## BiHfBa₂O₆ (space group R-3, no. 148)
r²SCAN results
mean density of states in a window of roughly ±0.2 eV centred on EF: 0.237 states/eV per atom

## Au₃Ag₂MgBa (space group C2, no. 5)
r²SCAN results
Debye temperature ΘD from the average sound velocity: 180.7 K

## VS₂H (space group R3m, no. 160), on the lattice of NbS2H
r2SCAN+D3(BJ) results
remark: doubtful: the result may have an error that comes from the set-up or the analysis
C44: 14.01 GPa

## Nb11Ru (space group Immm), +1.5% uniaxial strain along [010]
r²SCAN results
first-shell Nb bond distance (max.): 3.418 angstrom
average strain perpendicular to the loading direction: -0.442 %

## AlNb₂CrC₃ (space group R3m, no. 160), on the lattice of TiNb2AlC3
PBEsol results
average nearest-neighbor distance: 2.099 angstrom
average Cr-site bond length (3 nearest neighbors): 1.936 angstrom

## Ti₃ZrN₄ (space group Pm-3m, no. 221)
r²SCAN results
computed energy band gap: 0.00 eV

## FeS (iron(II) sulfide) (space group P-6m2, no. 187), at 12 GPa
PBEsol+DMFT results
remark: not the ground state
largest screened d-shell local moment in the paramagnetic phase: 1.115 μB
maximum instantaneous local moment of a d shell: 2.010 μB
quasi-particle mass in units of the bare band mass: 2.359

## Ti₂Hf₂C₃O (space group R-3m, no. 166), at 15 GPa
rev-vdW-DF2 results
computed energy band gap: 0.00 eV

## Sr₂Se₃ (space group P-1, no. 2)
HISS results
computed energy band gap: 2.31 eV

## RuMnBr₆ (space group C2/m, no. 12)
r2SCAN+rVV10 results
cell parameter a: 6.434 angstrom
cell parameter along the b axis: 11.22 angstrom
lattice parameter c: 6.407 angstrom
crystallographic density Dx: 4.854 g/cc
average nearest-neighbor distance: 2.499 angstrom
conventional unit-cell parameter β: 110.0 °

## InAl4P4Sb (space group R3m), +3% biaxial strain in the (0001) plane
PBEsol results
computed energy band gap: 0.46 eV

## ZnHg₃Se₂Te₂ (space group Pmm2, no. 25)
MS-B86bl results
remark: doubtful: it includes the strain energy of another functional's geometry
formation energy from the elements: -0.26 eV atom⁻¹